Computed values

Calculations on an O atom (in C2CoNO3; bonded to C; one of 2 alike) of the adsorbed product of the step Co(CO)3(NO) → Co(CO)2(NO)* + CO on hydroxylated monoclinic HfO2(-111), with 2.3 terminal OH and 2.3 bridging OH per nm² (coverage 0.76 per nm²) with r²SCAN on r²SCAN+rVV10 geometries (remark: the product may have lower forms) yield a Bader charge of O (ground state) of -1.14 e and a range of the initial-state O 1s shifts over the like atoms (highest less lowest) of 0.08 eV.